Within r²SCAN, rock-salt RbF (space group Fm-3m) (+2% uniaxial strain along [001]) is found to have a CBM effective mass of 0.47 m₀.
ordered Cd0.75Mg0.25S0.75Se0.25 (space group Amm2) was studied in r²SCANh, where its calculated Eg (direct) equals 2.294 eV and its median optical transition energy equals 6.891 eV.
Within LDA, SrRbSb (space group P6_3/mmc) is found to have a lowest optical phonon frequency at Γ (imaginary shown as negative) of 66.76 cm⁻¹.
ordered Hg0.4Mg0.6S0.8Se0.2 (space group R3m) was studied in r²SCAN, where its CBM effective mass equals 0.16 m₀.